formula	space group	system	theory	result
tetragonal ZrBaO3	I4/mcm	silicon incorporated on the oxygen sublattice (4-fold site), 1 in 24	DFT-HSE06	unit-cell parameter a 6.035 Å; lattice constant c 8.394 Å; mean dopant-site bond length (CN = 2) 2.513 Å; ΔV_atom/V_atom 3.749 %
hexagonal ZnTi2N	P63/mmc	hydrogen incorporated on the nitrogen sublattice, 1 in 8	DFT-r2SCAN	unit-cell parameter a 2.999 Å; lattice constant c 13.36 Å; mean dopant-site bond length (CN = 6) 2.136 Å; ΔV_atom/V_atom 0.098 %